Simulation summary

At the PET-MAD-S 1.6 (machine-learned potential) level, NbVO5 (P4/nmm) shows a volume of 13.5 Å³ per atom.